Computed values

Task: estimate the HSE06 result for Pb4CdTe5 [C2/m] (at 3 GPa).
Answer: d_max from Cd to its first coordination shell 3.058 angstrom and volume strain εV -5.840 %